Simulation summary

Compound	System	Method	Remark	C_Q(⁷¹Ga) [MHz]
low-density amorphous InGaZnO₄ (5.24 g/cm³)	Ga atom (bonded to 4 O; 3.40 Å from the defect) at an O vacancy holding one H (charge -1; as H on metal; the missing O was bonded to 1 In, 1 Ga and 1 Zn; nearest metals Ga at 1.7 Å, Zn at 1.9 Å, Zn at 2.9 Å, In at 3.2 Å and In at 3.6 Å)	HSE06 on r²SCAN geometries	such values missed their lab check; a learned potential made the glass; it may ionize in a larger cell; metals trap two of the electrons, and in HSE06 such forms are almost never as stable as charge +1	12.7